Mn2Fe3Co2 [No. 8], +3.6% shear deformation between [010] and [001]
functional: HSE06
density of states within about 0.2 eV of the Fermi energy: 0.274 states/eV per atom
spin polarization P close to the Fermi level: -30.79 %
largest single-site spin moment (m_max): 3.578 μ_B

LaPt3 [Pm-3m]
functional: HSE06
density of states within about 0.2 eV of the Fermi energy: 0.356 states/eV per atom
average band velocity magnitude at EF: 6.912 10⁵ m/s

Au2InBi2 [No. 194], at a pressure of 2 GPa
functional: MS-B86bl
density of states within about 0.2 eV of the Fermi energy: 0.328 states/eV per atom

LaFeSi [P4/nmm], -1.5% biaxial strain in the (100) plane
functional: r2SCAN+SOC
density of states within about 0.2 eV of the Fermi energy: 0.903 states/eV per atom
strain-induced change in total energy: 3.354 meV per atom
mean in-plane stress σ∥ (positive = tensile): -1.881 GPa

Nb2S3Te, sheet, +1.6% uniaxial strain along a shortest lattice vector
functional: PBEsol
density of states within about 0.2 eV of the Fermi energy: 0.839 states/eV per atom
strain-induced change in total energy: 1.468 meV per atom
uniaxial stress as force per unit width (positive for tension): 0.738 N/m

TaNbS [P4mm]
functional: HSE06+D3(BJ)
density of states within about 0.2 eV of the Fermi energy: 0.394 states/eV per atom

TiFeCo4 [F-43m]
functional: r2SCAN
remark: doubtful
density of states within about 0.2 eV of the Fermi energy: 0.861 states/eV per atom
spin polarization P close to the Fermi level: -46.39 %
largest single-site spin moment (m_max): 3.104 μ_B

Mg4In3Ga [No. 123]
functional: AM05
density of states within about 0.2 eV of the Fermi energy: 0.356 states/eV per atom

IrPdGe2Si2 [No. 166]
functional: optB88-vdW
density of states within about 0.2 eV of the Fermi energy: 0.260 states/eV per atom

TiAu2 [I4/mmm], -1.5% biaxial strain in the (110) plane
functional: SOGGA
density of states within about 0.2 eV of the Fermi energy: 0.617 states/eV per atom
average band velocity magnitude at EF: 1.864 10⁵ m/s
spin polarization P close to the Fermi level: 22.48 %
largest single-site spin moment (m_max): 0.168 μ_B
strain-induced change in total energy: 10.23 meV per atom
mean in-plane stress σ∥ (positive = tensile): -6.769 GPa

Rb2AgNiF6 [No. 225]
functional: LAK
density of states within about 0.2 eV of the Fermi energy: 0.144 states/eV per atom
spin polarization P close to the Fermi level: 100 %
largest single-site spin moment (m_max): 1.413 μ_B

PtMoSe4 [No. 12]
functional: GFN1-xTB (tight binding)
remark: doubtful: it relaxed to a cell whose proportions differ from the given one's by over 8%
density of states within about 0.2 eV of the Fermi energy: 0.771 states/eV per atom